First-principles data

formula & system & functional & E$_{HOMO}$ at R = 1.3 Å [eV] & E$_{HOMO}$ at R = 1.4 Å [eV] & E$_{HOMO}$ at R = 1.5 Å [eV] & E$_{HOMO}$ at R = 1.6 Å [eV] & E$_{HOMO}$ at R = 1.8 Å [eV] & E$_{HOMO}$ at R = 2 Å [eV] \\
\hline
an isolated pair of neutral Ar and Lu atoms & lowest electronic state found & scalar-relativistic r2SCAN & -2.91 & -2.56 & -2.38 & -2.30 & -2.27 & -2.30 \\